We ran r2SCAN with HSE06 band edges on a Rh atom occupying a Zr lattice site in ordered Hf0.5Zr0.5O2 [Cmmm] (remark: such peaks were too low in GaN) and found that its peak photon energy emitted if electron capture by the 0 charge state is radiative is 2.62 eV.
When Au on Al's site in YAl3N4 [Cm] (an ordered alloy, on the 2a site with 4 N neighbours at a mean 1.96 Å) is calculated with r2SCAN with HSE06 band edges (remark: such peaks were too low in GaN), the peak photon energy emitted if electron capture by the -1 charge state is radiative is 1.30 eV.